Calculated properties

## ZnAlSbTe in Pmm2
hybrid DFT (HSE06) results
theoretical band gap: 1.32 eV